AgHgI2 [P-1] | r2SCAN+rVV10 shifted to the HSE06 gap | calculated absorption edge offset above Eg 0.49 eV | photon energy at which the direct absorption coefficient reaches 10 μm⁻¹ 3.02 eV | direct absorption coefficient at 589 nm 0.00 per μm | theoretical maximum power conversion efficiency of a 0.5 μm thick solar cell from direct absorption 5.0 %
CrCsSe3 [P-1, #2] | r2SCAN+rVV10 shifted to the HSE06 gap | calculated absorption edge offset above Eg 0.08 eV | photon energy at which the direct absorption coefficient reaches 10 μm⁻¹ 1.40 eV | direct absorption coefficient at 589 nm 19 per μm | theoretical maximum power conversion efficiency of a 0.5 μm thick solar cell from direct absorption 23.2 %
Mn2PbRbCl8 [P-3, #147] | r2SCAN+U+rVV10 shifted to the HSE06 gap | calculated absorption edge offset above Eg 0.15 eV | photon energy at which the direct absorption coefficient reaches 10 μm⁻¹ 0.87 eV | direct absorption coefficient at 589 nm 8.2 per μm | theoretical maximum power conversion efficiency of a 0.5 μm thick solar cell from direct absorption 18.2 %
Bi2Ge2Se5 [P-3m1] | r2SCAN shifted to the HSE06 gap + spin-orbit coupling | calculated absorption edge offset above Eg 0.16 eV | photon energy at which the direct absorption coefficient reaches 10 μm⁻¹ 1.10 eV | direct absorption coefficient at 589 nm 59 per μm | theoretical maximum power conversion efficiency of a 0.5 μm thick solar cell from direct absorption 9.9 %
SrPH [R3m, #160] | r2SCAN shifted to the HSE06 gap | calculated absorption edge offset above Eg 0.99 eV | photon energy at which the direct absorption coefficient reaches 10 μm⁻¹ 2.73 eV | direct absorption coefficient at 589 nm 0.00 per μm | theoretical maximum power conversion efficiency of a 0.5 μm thick solar cell from direct absorption 6.3 %
Zn2Sr3Li2P4 [P-3m1, #164] | r2SCAN shifted to the HSE06 gap | calculated absorption edge offset above Eg 1.01 eV | photon energy at which the direct absorption coefficient reaches 10 μm⁻¹ 2.70 eV | direct absorption coefficient at 589 nm 0.60 per μm | theoretical maximum power conversion efficiency of a 0.5 μm thick solar cell from direct absorption 13.9 %
MoVAlO6 [P4_2nm, #102] | r2SCAN+U shifted to the HSE06 gap | calculated absorption edge offset above Eg 0.07 eV | photon energy at which the direct absorption coefficient reaches 10 μm⁻¹ 2.95 eV | direct absorption coefficient at 589 nm 2.7 per μm | theoretical maximum power conversion efficiency of a 0.5 μm thick solar cell from direct absorption 24.0 %
MoRb3O4 [Pmn2_1, #31] | r2SCAN+U+rVV10 shifted to the HSE06 gap | calculated absorption edge offset above Eg 0.40 eV | photon energy at which the direct absorption coefficient reaches 10 μm⁻¹ 5.26 eV | direct absorption coefficient at 589 nm 1.1 per μm | theoretical maximum power conversion efficiency of a 0.5 μm thick solar cell from direct absorption 18.3 %
Cu2YSr2TlO7 [Pmm2, #25] | r2SCAN shifted to the HSE06 gap | calculated absorption edge offset above Eg 0.85 eV | photon energy at which the direct absorption coefficient reaches 10 μm⁻¹ 3.16 eV | direct absorption coefficient at 589 nm 0.00 per μm | theoretical maximum power conversion efficiency of a 0.5 μm thick solar cell from direct absorption 3.0 %
HfNAt [Pmmn, #59] | r2SCAN shifted to the HSE06 gap + spin-orbit coupling | calculated absorption edge offset above Eg 1.23 eV | photon energy at which the direct absorption coefficient reaches 10 μm⁻¹ 3.18 eV | direct absorption coefficient at 589 nm 0.55 per μm | theoretical maximum power conversion efficiency of a 0.5 μm thick solar cell from direct absorption 13.3 %
CdAsBr [P2_1/m, #11] | r2SCAN+rVV10 shifted to the HSE06 gap | calculated absorption edge offset above Eg 0.21 eV | photon energy at which the direct absorption coefficient reaches 10 μm⁻¹ 2.98 eV | direct absorption coefficient at 589 nm 3.0 per μm | theoretical maximum power conversion efficiency of a 0.5 μm thick solar cell from direct absorption 22.6 %
perovskite samarium manganite | r2SCAN+U shifted to the HSE06 gap (remark: 4f levels left out) | calculated absorption edge offset above Eg 0.86 eV | photon energy at which the direct absorption coefficient reaches 10 μm⁻¹ 2.87 eV | direct absorption coefficient at 589 nm 0.028 per μm | theoretical maximum power conversion efficiency of a 0.5 μm thick solar cell from direct absorption 7.2 %
FrK2TaPo4 [I-42m] | r2SCAN shifted to the HSE06 gap + spin-orbit coupling | calculated absorption edge offset above Eg 0.05 eV | photon energy at which the direct absorption coefficient reaches 10 μm⁻¹ 1.96 eV | direct absorption coefficient at 589 nm 14 per μm | theoretical maximum power conversion efficiency of a 0.5 μm thick solar cell from direct absorption 31.6 %
HfMgBa2Se5 [Cmc2_1, #36] | r2SCAN+rVV10 shifted to the HSE06 gap | calculated absorption edge offset above Eg 0.41 eV | photon energy at which the direct absorption coefficient reaches 10 μm⁻¹ 3.20 eV | direct absorption coefficient at 589 nm 1.8 per μm | theoretical maximum power conversion efficiency of a 0.5 μm thick solar cell from direct absorption 16.9 %
Hg2AgAsO4 [Pbam, #55] | r2SCAN shifted to the HSE06 gap | calculated absorption edge offset above Eg 0.80 eV | photon energy at which the direct absorption coefficient reaches 10 μm⁻¹ 3.46 eV | direct absorption coefficient at 589 nm 0.18 per μm | theoretical maximum power conversion efficiency of a 0.5 μm thick solar cell from direct absorption 10.0 %
PbInPuBr6 [P-31c] | r2SCAN+rVV10 shifted to the HSE06 gap | calculated absorption edge offset above Eg 0.18 eV | photon energy at which the direct absorption coefficient reaches 10 μm⁻¹ 4.78 eV | direct absorption coefficient at 589 nm 0.00 per μm | theoretical maximum power conversion efficiency of a 0.5 μm thick solar cell from direct absorption 5.4 %